Computed values

## GaGeMn in P4/nmm, #129, Cd_{Ge}, 1 in 8
SOGGA11 results
remark: doubtful: it includes the strain energy of another functional's geometry
ΔE_sub: 0.99 eV

## Al₁₆Rh₇Ti₆ in Fm3̄m, #225, Nb_{Ti}, 1 in 6
r2SCAN meta-GGA results
ΔE_sub: -0.08 eV

## AuCoIr₂La₆ in R3, #146, Pd_{Au}, 1 in 4
optB88-vdW results
remark: doubtful: it includes the strain energy of another functional's geometry
ΔE_sub: -0.33 eV

## TiW in I4/mmm, #139, Ta_{Ti} (14-fold site), 1 in 16
WC results
remark: doubtful: it includes the strain energy of another functional's geometry
ΔE_sub: -0.01 eV

## C₄SiTi₂W in Pm, #6, Ge_{C} (next to 1 Si, 2 Ti and 1 W), 1 in 16
SCAN+rVV10 results
remark: doubtful: it includes the strain energy of another functional's geometry
ΔE_sub: 2.14 eV

## hexagonal InGaO3 in P63/mmc, Cr substituting for In, 1 in 6
DFT (PBEsol) results
ΔE_sub: -0.44 eV

## Al₄IrPd₃ in R3, #146, Si_{Al} (next to 6 Al, 2 Ir and 5 Pd), 1 in 16
r2SCAN+SOC results
remark: doubtful: it includes the strain energy of another functional's geometry
ΔE_sub: 0.49 eV

## pyrite-type palladium pernitride, Be_{Pd}, 1 in 8
MACE-MPA-0 (machine-learned potential) results
ΔE_sub: -0.43 eV